Compound, Symmetry, System, Functional, Result
AlWCN, P3m1, -, OFR2, density of states within about 0.2 eV of the Fermi level 0.250 states/eV per atom; mean Fermi velocity 3.920 10⁵ m/s
TaNiRhZn, I-4m2, -, LDA (VWN), density of states within about 0.2 eV of the Fermi level 0.591 states/eV per atom; mean Fermi velocity 1.723 10⁵ m/s
ThCr2Si2-type BaRh2As2, I4/mmm, -, LDA, density of states within about 0.2 eV of the Fermi level 0.711 states/eV per atom
Ta2MoVC4, Pmm2, -, HSE06, density of states within about 0.2 eV of the Fermi level 0.541 states/eV per atom
Zr2GaN, P63/mmc, on the lattice of Ti2GaN, BLYP, density of states within about 0.2 eV of the Fermi level 0.259 states/eV per atom
MoSi2-type Cr2Al, -, (110) plane strained biaxially by -1.6%, HSE06, "density of states within about 0.2 eV of the Fermi level 0.469 states/eV per atom; mean Fermi velocity 4.877 10⁵ m/s; energy relative to the unstrained cell 9.035 meV/atom; mean in-plane stress, positive in tension -7.249 GPa"
MgYZn2Hg, I-4m2, -, HSEsol, density of states within about 0.2 eV of the Fermi level 0.436 states/eV per atom
ScAg2Ga, P4/mmm, keeping the ScPd2Ga lattice, rev-vdW-DF2, density of states within about 0.2 eV of the Fermi level 0.416 states/eV per atom; mean Fermi velocity 5.592 10⁵ m/s